| crystal | symmetry | system | theory | remark | result |
|---|---|---|---|---|---|
| tetragonal AlHg$_{2}$CuTe$_{4}$ | I$\bar{4}$, No. 82 | - | r2SCAN+rVV10 | - | formation energy -0.3 eV/atom |
| tetragonal Al$_{4}$Ta$_{2}$Sc | I4/mmm, No. 139 | - | r2SCAN meta-GGA | - | phonon-limited resistivity at room temperature along the most conductive direction (r2SCAN) 17.71 uOhm cm; resistivity ratio of the least conductive to the most conductive direction at the r2SCAN level 1.17; phonon-limited resistivity at 77 K from the Ziman formula (r2SCAN) 2.64 uOhm cm; phonon-limited temperature coefficient of resistivity α (r2SCAN, 300 K) 0.377 % per K; τ$_{Drude}$ (300 K, r2SCAN) 16.3 fs; r2SCAN plasma frequency 3.92 eV |
| hexagonal ordered Ba$_{0.5}$Sr$_{0.5}$NiO$_{3}$ | P$\bar{6}$m2, No. 187 | spin-restricted | r2SCAN meta-GGA | - | theoretical bandgap energy 1.7 eV |
| C₅Hf₄U | R3̄m | - | r2SCAN+rVV10 | - | crystal density 12.97 g/cm³; ΔE vs. competing phases 10 meV/atom; cohesive energy 8.07 eV/atom; density of states at the Fermi level 0.24 per eV per atom |
| monoclinic ZrSrGeO$_{5}$ | C2/c, No. 15 | - | r2SCAN meta-GGA | - | shear modulus of elasticity 47 GPa; E 122 GPa |
| monoclinic NdSBr | P2$_{1}$/c, No. 14 | - | HSE06 hybrid DFT | 4f levels left out | theoretical bandgap energy 3.5 eV |
| monoclinic wolframite NbScO$_{4}$ | - | Ge$_{Sc}$ | r2SCAN, against HSE06's band edges | - | donor ionization energy 1.05 eV; acceptor ionisation energy (E$_{A}$ − E$_{V}$) 4.08 eV; deepest defect energy level (above the VBM or below the CBM, whichever is closer) 1.05 eV |
| tetragonal Ti$_{7}$Ca$_{8}$SiO$_{24}$ | I4/m, No. 87 | - | HSE06 hybrid DFT | - | magnetization M 0.0 μB per atom |